Crystal & Functional & Remark & Log10 of the desorption rate constant in s⁻¹ (200 °C) & Log10 of the desorption rate constant in s⁻¹ (300 °C) & Log10 of the desorption rate constant in s⁻¹ (400 °C) \\
\hline
CuO* on Cu(111) & detailed balance with unit sticking on RPBE//rev-vdW-DF2 & the same calculation in rev-vdW-DF2 missed its lab check on binding energies & -16.0 & -10.3 & -6.4 \\
NH3 adsorbed on Pt(111) & detailed balance with unit sticking on rev-vdW-DF2 & this method missed its lab check on binding energies & 3.8 & 5.8 & 7.1 \\
SiCl2I2 adsorbed on Mo/Si-terminated tetragonal MoSi2(110) & detailed balance with unit sticking on rev-vdW-DF2 & this method missed its lab check on binding energies & -11.6 & -6.6 & -3.2 \\
SiI$_2$ on Ni-terminated δ-Ni$_2$Si(100), axes b < a < c & detailed balance with unit sticking on rev-vdW-DF2 & this method missed its lab check on binding energies; a bond is so stretched that an adsorbate may be little more than its pieces & -20.7 & -14.1 & -9.5 \\